According to LDA, As on the Si site in Sc3Si2 in P4/mbm (1 out of 12) has a density of electronic states g(E) within roughly 0.4 eV on either side of the Fermi level of 0.914 states/eV per atom.
At the HSE06 level, Na substituting for Nb (8-fold site) in Nb5Si3 in P63/mcm (1 in 20) shows a density of electronic states g(E) within roughly 0.4 eV on either side of the Fermi level of 0.484 states/eV per atom.
At the r2SCAN+SOC level, In substituting for Ge (site 3 of 3) in Y2Pt3AlGe4 in P-4m2 (1 in 16) (remark: doubtful) shows a density of electronic states g(E) within roughly 0.4 eV on either side of the Fermi level of 0.296 states/eV per atom.
At the LDA level, quadruple perovskite YFe4Cu3O12 in Im-3 shows a density of electronic states g(E) within roughly 0.4 eV on either side of the Fermi level of 0.591 states/eV per atom, a spin polarization near the Fermi level of -22.92 % and a largest atomic spin magnetic moment of 2.418 Bohr magnetons.